{"compound": "Ti-Ta-Cr compound TiTa₂Cr", "space_group": "P4/mmm", "method": "DFT-PBEsol", "volume [Å³ per atom]": 15.7}
{"compound": "SnFe₃Ge₂ (tin iron germanide)", "space_group": "P6/mmm", "system": "under uniaxial strain of -1.5% in the [112̄0] direction", "method": "DFT-r2SCAN", "lowest optical phonon at the zone centre (negative if imaginary) [cm⁻¹]": 67.54}
{"compound": "In5Ga2Sb3As4", "space_group": "R3m", "system": "-3.6% uniaxial strain along [0001], other dimensions held", "method": "DFT-r2SCAN", "energy relative to the unstrained cell [meV/atom]": 13.13, "uniaxial stress, positive in tension [GPa]": -4.020}
{"compound": "Y2La4Pd3Pt3", "space_group": "I4/mmm", "method": "PET-MAD-S 1.6 (machine-learned potential)", "lowest optical phonon at the zone centre (negative if imaginary) [cm⁻¹]": 26.08}
{"compound": "CaGeSe₂", "space_group": "Pm", "method": "DFT-PBEsol", "remark": "without LO-TO splitting", "highest zone-center phonon [cm⁻¹]": 212}
{"compound": "In₂NP", "space_group": "P3m1", "system": "+0.75% (0001) biaxial strain", "method": "HSEsol", "energy relative to the unstrained cell [meV/atom]": 1.235, "mean in-plane stress, positive in tension [GPa]": 1.319}
{"compound": "Co2CrSe4", "space_group": "P-42m", "method": "rVV10+SOC", "magnetic moment [μB per atom]": 0.29}
{"compound": "PbGe₂Br₆", "space_group": "C2/m", "method": "r2SCAN+rVV10", "remark": "without LO-TO splitting", "highest zone-center phonon [cm⁻¹]": 179}